Simulation summary

Q: What does WC give for Mn2CoIrPt4 (space group No. 123) (superlattice with a 1 + 1 repeat) (remark: doubtful: it includes the strain energy of another functional's geometry)?
A: The heat of formation is -0.17 eV per atom.

Task: estimate the DFT-r2SCAN result for Zr4MnFeZn2 (space group No. 51) (superlattice with a 2 + 2 repeat).
Answer: near-Fermi-level density of states (DOS, window half-width ≈ 0.4 eV) 0.581 states/eV per atom